alpha-SnSe, +1.5% [001]/[100] shear strain | rev-vdW-DF2 | m_e*: 0.15 mₑ
cubic K2SnCl6 [Fm-3m, cubic] | WC | m_e*: 0.46 mₑ
Na6AsPO8 [P23, cubic], P = 2.5 GPa | RPBE | m_e*: 0.49 mₑ
alpha-Bi2SeO5 [Aem2], -4.5% biaxial strain in the (100) plane, other dimensions held | rev-vdW-DF2 | m_e*: 0.74 mₑ
InAl2N3 [Cc, monoclinic], under biaxial strain of +1.5% in the (010) plane, other dimensions fixed | LAK | m_e*: 0.26 mₑ
ScInN2 [C2/m, monoclinic], +1.6% strain applied along the [001] axis | DFT-PBE (remark: doubtful: the differences between the cells may be largely numerical noise or rounding) | m_e*: 0.16 mₑ
Sn4S2SeTe [Pm, monoclinic] | r²SCAN+rVV10 | m_e*: 0.28 mₑ
CsTlTiCl6 [P3m1, trigonal] | DFT-PBE (remark: doubtful) | m_e*: 3.02 mₑ